Within HSE06 hybrid DFT, a (1 0 0)-oriented surface of NH4AgMoS4 [I-4, No. 82] (terminated by S over S and H, from the bulk band edges) is found to have an IP of 6.45 eV.
A (1 1 1)-oriented surface of Y2TiVO6 [P2_1/c, No. 14] (terminated by 3 O over O, from the bulk band edges) was studied in r2SCAN+U, where its IP equals 3.92 eV.
Within r2SCAN meta-GGA, a (0 0 1)-oriented surface of Hf2Pd2InSb [I-42d, No. 122] (terminated by 2 Pd over Hf2InSb, from the bulk band edges) is found to have an IP of 4.28 eV.
A (3 1 -2)-oriented surface of Bi2MgS4 [C2/m, No. 12] (terminated by S over Bi, from the bulk band edges) was studied in r2SCAN meta-GGA, where its IP equals 5.37 eV.
A (1 0 -1)-oriented surface of Mg5CoO6 [C2/m, No. 12] (terminated by Mg5CoO6 over Mg5CoO6, from the bulk band edges) was studied in r2SCAN+U, where its IP equals 4.70 eV.
Within HSE06 hybrid DFT, a (10-11)-oriented surface of quartz-type boron arsenate [P3_121, No. 152] (terminated by a half layer of B over BO, from the bulk band edges) is found to have an IP of 10.19 eV.
A (1 0 1)-oriented surface of TlTaS3 [Pnma, No. 62] (terminated by Tl (out of TlS2) over S, Tl, 2 S (out of TlS2) and Ta, from the bulk band edges) was studied in r2SCAN meta-GGA, where its IP equals 4.66 eV.
Within r2SCAN meta-GGA, a (1 0 0)-oriented surface of SrSc2S4 [Pnma, No. 62] (terminated by Sr over S, from the bulk band edges) is found to have an IP of 4.75 eV.